* VSi₂ (Fm3̄m, no. 225): RPA@r²SCAN total energy with respect to the P6422 structure 746.8 meV atom⁻¹